DFT results

WC gives K$_3$NiO$_2$ (P4$_2$/mnm) (remark: doubtful: it includes the strain energy of another functional's geometry) a heat of formation of -1.02 eV/atom. HSE06 hybrid DFT gives CO$_2$ phase I (remark: doubtful: it includes the strain energy of another functional's geometry) a heat of formation of -1.30 eV/atom. DFT (PBEsol) gives AsNiO$_3$ (Pnma) (remark: not the ground state; doubtful) a heat of formation of -0.96 eV/atom. GAM predicts that TaCo$_5$ (Cmmm) (FM state) (remark: doubtful: it includes the strain energy of another functional's geometry) has a heat of formation of 0.06 eV/atom.